First-principles data

| compound | space group | case | theory | remark | formation energy [eV] |
|---|---|---|---|---|---|
| RbMgAuTe2 | C2/m | neutral Mg vacancy, 30-atom cell, from the pure elements | r2SCAN | - | 3.0 |
| PtSn₂Se₆ | P3̄1m, no. 162 | neutral interstitial F, vs. pure elements, 27 atoms/cell | SevenNet-l3i5 (machine-learned potential) | doubtful: it includes the strain energy of another functional's geometry | -1.6 |
| Sn₂Ge₁₃Si | Cm, no. 8 | neutral Ge self-interstitial, vs. pure elements, 32 atoms/cell | HSE06 | doubtful: it includes the strain energy of another functional's geometry | 3.5 |
| AlSc₅N₆ | Cmmm, no. 65 | neutral interstitial H, vs. pure elements, 24 atoms/cell | r2SCAN+rVV10 | doubtful: it includes the strain energy of another functional's geometry | 1.1 |
| HfSc₆MgO₁₂ | C2, no. 5 | neutral O monovacancy (site 1 of 6), vs. pure elements, 40 atoms/cell | r2SCAN | - | 6.8 |
| Ga₃In₅Ba₂ | P4̄m2, no. 115 | neutral Ga self-interstitial, vs. pure elements, 30 atoms/cell | BEEF-vdW | doubtful: it includes the strain energy of another functional's geometry | 1.9 |
| Au₇Pt | Fm3̄m, no. 225 | neutral Au monovacancy (next to 10 Au and 2 Pt), 32-atom cell, Au-rich growth conditions | r2SCAN+SOC | doubtful: it includes the strain energy of another functional's geometry | 0.7 |
| NiPd₂Sc₃ | P4/mmm, no. 123 | neutral interstitial O, vs. pure elements, 24 atoms/cell | HSE06 | doubtful: it includes the strain energy of another functional's geometry | -3.0 |
| AlZn₄Cu₃Y₂ | P4̄m2, no. 115 | neutral Al self-interstitial, vs. pure elements, 40 atoms/cell | PBEsol | doubtful: it relaxed to a cell whose proportions differ from the given one's by over 8% | 0.5 |
| In₄Cu | C2/m, no. 12 | neutral interstitial N, 30-atom cell, In-rich growth conditions | HSE06 | doubtful: it includes the strain energy of another functional's geometry | 1.3 |
| Hf3ZrC4 | P4/mmm | neutral H interstitial, 32-atom cell, from the pure elements | BEEF-vdW | doubtful: it includes the strain energy of another functional's geometry | 1.0 |
| Ga₃PtNb₂ | P6₃/mmc, no. 194 | neutral Pt monovacancy, vs. pure elements, 36 atoms/cell | MS0 | doubtful: it includes the strain energy of another functional's geometry | 2.6 |